Calculated properties

ωB97M-V//r2SCAN+rVV10 gives the reaction O-H* + ZnMe2 → O-ZnMe* + CH4 (first ligand exchange) on hydroxylated wurtzite ZnO(0001), with 5.6 bridging OH per nm² (1.08 nm² cell) (remark: r2SCAN+rVV10 missed its lab check on barriers; a higher saddle may lie on the way; the polar slab has an unscreened field; the saddle covers only a later part of the step; the saddle covers only part of the step) a reverse barrier (from the adsorbed products) of 1.02 eV.
HSE06-D3(BJ)//r2SCAN+rVV10 with a ωB97M-V cluster correction predicts that the etch step (*N)2(*NH)Si(OH) + H2O(g) + NH3(g) → (*N)2Si(OH)2···*NH2 + NH3(g) (H2O adding across the Si-N back bond (to *NH), with NH3 as the proton's relay) on β-Si3N4(0001) with 6.0 NH2 and 6.0 NH per nm² (1.50 nm² cell) (remark: r2SCAN+rVV10 missed its lab check on barriers; a higher saddle may lie on the way; a lower path may exist; the saddle covers only a later part of the step; the saddle covers only part of the step) has a reverse barrier (from the adsorbed products) of 1.11 eV.
RPBE gives a threefold-coordinated Ge with two Si and one Ge neighbours and an unpaired dangling bond, near SiO2 on relaxed Si0.75Ge0.25(001) (0.9 Å into the Si0.75Ge0.25 from interface 1, total charge 0, reaction: Ge• + NH3 → Ge-NH2 + H) (remark: one path at one site in one model; the bonds that change differ from those named; the released atom ends up bonded, not free; no saddle lies above both ends; not checked against measurements) a reverse barrier of 0.00 eV.
HISS predicts that a regular N atom near the interface of nitrided SiO2 on the polar faces of 4H-SiC (1.0 Å into the 4H-SiC from interface 2, the C face, (000-1), of 4H-SiC against nitrided SiO2, total charge +1, reaction: H in a bond of the channel → H on the interface's N) (remark: one path at one site in one model; not checked against measurements) has a reverse barrier of 0.96 eV.
HSE06-D3(BJ)//r2SCAN+rVV10 with a ωB97M-V cluster correction predicts that the reaction Si3H8(g) → Si2H5* + SiH3* (dissociative adsorption) at the two atoms of one dimer (bare Ge and bare Ge) on otherwise Cl-covered Ge(001)-2×1 (2.56 nm² cell) (remark: r2SCAN+rVV10 missed its lab check on barriers; one fragment hasn't reached its own site; other bonds change too) has a reverse barrier of 0.18 eV.